DFT results

B2Os in P63/mmc | PET-OMAD-S (machine-learned potential) | formation energy per atom -0.2 eV atom⁻¹
beta-cristobalite O2Si in I-42d | HSE06@PBE | theoretical band gap 7.7 eV; vs observed: O2Si (quartz, P3121): band gap = 9.0 eV (approximate)